formula; system; theory; remark; thermochemical threshold at 0 K [eV]
the gas-phase dissociative ionization e⁻ + (SiCl3)2O → SiCl3O + SiCl3⁺ + 2 e⁻; parent molecule: hexachlorodisiloxane; CCSD(T)//ωB97X-D3(BJ); not checked against measurements; 13.86